* BeCdTe2 in Pna21, No. 33, temp. 300 K: r2SCAN+rVV10 50% quantile of the κL-weighted phonon frequency distribution for a 100 nm grain size 41 1/cm, 90% quantile of the κL-weighted phonon frequency distribution for a 100 nm grain size 119 1/cm